Crystal, Symmetry, Case, Theory, Result
EuInBS4, No. 9, -, "r2SCAN+U, with Eu²⁺ and U = 5 eV", position of the lowest empty 4f level by r2SCAN+U 10.2 eV; position of the highest filled 4f level by r2SCAN+U -0.3 eV
RhIrCu2Zn4, P4/mmm, -, r2SCAN meta-GGA, formation energy -0.27 eV per atom
CrFeP2, No. 11, spin polarization neglected, r2SCAN meta-GGA, formation energy -0.36 eV per atom
MgHgSiS4, No. 82, -, r2SCAN meta-GGA, formation energy -0.84 eV per atom